Calculated properties

compound & symmetry & case & method & remark & result \\
\hline
SiGe & P$\bar{3}$m1, no. 164 & -1.5% biaxial strain parallel to (0001) & GFN1-xTB (tight binding) & - & energy relative to the unstrained cell 5.794 meV/atom; mean in-plane stress, positive in tension -2.730 GPa \\
chalcopyrite SnCdAs$_{2}$ & - & +3% [110] uniaxial strain, lateral dimensions fixed & HISS & doubtful: the k-mesh, or the interpolation on it, may be too coarse & energy relative to the unstrained cell 9.007 meV/atom; uniaxial stress, positive in tension 3.193 GPa \\